| Crystal | Symmetry | Theory | Result |
|---|---|---|---|
| In2O3: In2O3 with 1 N and 2 Sn added, and 2 In removed, in charge state +1, structure bf873f | - | PBEsol | total energy change from the initial state 0.50 eV |
| SrAgBi | P4/nmm | r2SCAN+rVV10 | D_calc 7.65 g cm⁻³; cohesive energy per atom 3.23 eV/atom; D(E_F) 0.036 per eV per atom |
| zinc nitride fluoride | Pna21 | DFT-HSE06 | calculated minimum direct band gap 2.54 eV |
| RbNaMg2H6 | P4/mmm | DFT-HSE06 | calculated minimum direct band gap 4.36 eV |
| Hg2TiO4 | Fddd | r2SCAN+rVV10 | calculated E_gap 2.27 eV |
| Pb2TeS | R-3m | DFT-HSE06 | calculated minimum direct band gap 0.99 eV |
| CaI2 | R-3m | r2SCAN+rVV10 | average volume per atom 40.4 Å³ per atom |
| Si: silicon with 1 N and 2 S added, and 4 Si removed, in charge state +1, structure 34ea7d | - | DFT-r2SCAN | total energy change from the initial state -0.92 eV |
| Rb2CaMgCl6 | P-3m1 | r2SCAN+rVV10 | self-trapped hole (STH) binding energy 0.94 eV; position of the hole polaron level relative to the valence band edge 2.80 eV |
| NaScTiO4 | Pnma | DFT-r2SCAN | r2SCAN electronic dielectric constant 4.53 |
| SrBi2O6(0001) surface | P-31m | band alignment in G0W0 (on r2SCAN's bands) | G₀W₀ ionization energy (IE) of the lowest-energy facet 6.73 eV; EA (G0W0) 3.60 eV |
| ScMg2 | P4/nmm | DFT-r2SCAN | formation energy from the elements -0.03 eV/atom |